Compound & Case & Theory & Remark & Result \\
\hline
one N2 molecule on free-standing monolayer h-BN with a ten-atom hole (two fused rings) whose 8 rim atoms each carry one H & the relaxed defect's two sides differ, and one is called the upper & r2SCAN+rVV10 & r2SCAN+rVV10 missed its lab check on the few such cases measured & energy relative to the free gas (at the transition state for passing through) 0.197 eV; adsorption energy (in its physisorption well on the upper side, negative if bound) -0.116 eV; adsorption energy (in its physisorption well on the way out below, negative if bound) -0.119 eV; barrier to pass through the sheet from its physisorption well on the upper side 0.31 eV \\
one H$_{2}$ molecule + free-standing holey graphene (six-atom ring vacancy, 6 rim atoms each decorated with a single H) & - & HSE06-D3(BJ) on r2SCAN+rVV10 geometries & r2SCAN+rVV10 missed its lab check on the few such cases measured; partly strain, at r2SCAN+rVV10's lattice constant & energy relative to the free gas (at the transition state for passing through) 0.55 eV; barrier to pass through the sheet from its physisorption well 0.63 eV \\